With ωB97M-V//ωB97X-D3(BJ), we obtain for the reaction SnOI(g) + e⁻ → SnO⁺(g) + I⁻(g) + e⁻ (remark: not checked against measurements) a thermochemical threshold energy at 0 K of 7.27 eV. With r²SCAN+rVV10, we obtain for the reaction O(g) → O(surface) on O/TiN(100) with 2.8 O atoms nm⁻² adsorbed on the originally clean surface (0.71 nm² cell) (remark: not checked against measurements; a rebuilt layer, which a real surface needn't reach) a mean reaction energy (from zero up to this coverage) of -5.96 eV. Calculations on gaseous EtCHO⁺ (doublet, cation of: propanal) with ωB97X-D3(BJ) yield a Hirshfeld charge on the CH3 group of 0.17 e, a Hirshfeld charge on the CH2 group of 0.23 e, a Hirshfeld charge on the CH group of 0.47 e, a Hirshfeld charge on the O atom of 0.13 e, a Hirshfeld spin population on the CH3 group of 0.03 and a Hirshfeld spin population on the CH2 group of 0.14. Calculations on the reaction of NH2OH with SiF(NH2)2(NHSiH3) in water to give SiF(NH2)2(ONH2) and SiH3(NH2) (undissociated molecules at 1 mol/L in pure water, no explicit solvent) with r²SCAN-D4/SMD//B3LYP-D4 (remark: checked against only a few measurements) yield a Gibbs energy of reaction at 25 °C of -27.9 kJ/mol. With r²SCAN+rVV10//rev-vdW-DF2, we obtain for the loss of one O atom from adsorbed O3 to the Ni(111) surface, leaving O2* and O* (remark: not checked against measurements; a stray imaginary mode, so a lower structure may lie near) a reaction energy (each species adsorbed separately) of -2.64 eV. With HSE06, we obtain for polar orthorhombic (Pca21) HfO2 with Sr on 6.25% of the cation sites and compensating vacancies on 3.12% of the O sites, with the dopants filling adjacent cation planes in turn, normal to the polar phase's c axis (stress-free, Hf30Sr2O62 cell) (remark: not checked against measurements) a lattice constant a of 5.253 Å, a lattice constant b of 5.059 Å and a lattice constant c of 5.112 Å. Calculations on the Cu⁺ + OAc + 2e⁻ product channel in the electron ionization of gas-phase Cu(OAc) with PBE0-D3(BJ)//ωB97X-D3(BJ) (remark: not checked against measurements) yield a thermochemical threshold energy at 0 K of 11.16 eV. With rev-vdW-DF2, we obtain for Ir(cyclo[C(CH2)CHCHCHCH])(cod) adsorbed on Ir(111) (cod: 1,5-cyclooctadiene) a shortest bond from adsorbate Ir to surface Ir of 2.56 Å, a shortest bond from adsorbate C to surface Ir of 2.10 Å, a longest C-C bond length within the adsorbate of 1.54 Å and a longest Ir-C bond length within the adsorbate of 2.23 Å.